Within optB88-vdW//rev-vdW-DF2, adsorbed NO on the (100) surface of rhodium (surface cell area 1.16 nm²) (remark: a forced packing, past saturation) is found to have a mean adsorption energy per adsorbate (negative if bound) (14.6 per nm²) of -2.03 eV.
Within r2SCAN+rVV10//rev-vdW-DF2, an adlayer of dmbd on Al/Ru-terminated RuAl(110) (1.77 nm² cell, dmbd: 2,3-dimethylbutadiene) (remark: not checked against measurements; at best metastable in rev-vdW-DF2; a forced packing, past saturation; the slab's lower magnetic state isn't used) is found to have a mean adsorption energy per adsorbate (negative if bound) (4.5 per nm²) of -0.45 eV.
Within rev-vdW-DF2, N(CH$_3$)$_3$/η2-CuAl(001) (Al/Cu-terminated, b < c < a setting) (surface cell area 1.23 nm²) (remark: not checked against measurements) is found to have a mean adsorption energy per adsorbate (negative if bound) (0.8 per nm²) of -1.25 eV, a mean adsorption energy per adsorbate (negative if bound) (1.6 per nm²) of -1.19 eV and a mean adsorption energy per adsorbate (negative if bound) (2.4 per nm²) of -1.11 eV.
Within optB88-vdW//rev-vdW-DF2, an AlCl adlayer on the Al/Cu-terminated (101) surface of θ-CuAl$_2$ (surface cell area 1.41 nm²) (remark: not checked against measurements; lies above a mixture of thinner and denser layers in rev-vdW-DF2) is found to have a mean adsorption energy per adsorbate (negative if bound) (2.8 per nm²) of -1.86 eV.